Within DFT-HSE06, an interstitial Ni atom in sapphire (aluminum(III) oxide) (charge +2, spin 1, about S6 symmetry, nucleus: O with 4 Al at 1.85 to 1.99 Å, 4.62 Å from the atom with the most spin, mean of 6 alike) is found to have a principal component of A(¹⁷O) with the smallest absolute value of -0.36 MHz, a ¹⁷O A-tensor eigenvalue of intermediate magnitude of -0.36 MHz, a ¹⁷O HFC principal value Aii (greatest in magnitude) of -1.11 MHz and a core-polarization contribution to the ¹⁷O isotropic hyperfine coupling constant of 0.11 MHz.

F incorporated on the O sublattice complexed with Ti incorporated on the Hf sublattice in monoclinic hafnium(IV) oxide (charge -1, spin 1, on the O site with 3 Hf at a mean 2.08 Å, about C1 symmetry, nucleus: O with 3 Hf at 2.09 to 2.21 Å and 1 Ti at 2.24 Å, 2.24 Å from the atom with the most spin) was studied in DFT-HSE06, where its principal component of A(¹⁷O) with the smallest absolute value equals -1.34 MHz, its ¹⁷O A-tensor eigenvalue of intermediate magnitude equals 1.71 MHz, its ¹⁷O HFC principal value Aii (greatest in magnitude) equals 3.17 MHz and its core-polarization contribution to the ¹⁷O isotropic hyperfine coupling constant equals 0.53 MHz.